DFT results

freestanding ZrO2 membrane with (101) faces and 8 cation layers, derived from the polar oIII polymorph (Pca2_1), polar axis along c, under -1.5% biaxial strain, clean surfaces labeled by the as-cut polarization
functional: r2SCAN+rVV10
remark: not checked against measurements; the film left that phase as it relaxed, and what it became depends on the search
surface excess stress per side of the slab, parallel to the 4.99 Å cell axis (negative if compressive): -3.13 N/m
excess stress per surface transverse to the 4.99 Å cell edge (positive values tensile): 9.07 N/m
per-face excess shear stress magnitude along the 4.99 Å cell vector: 0.04 N/m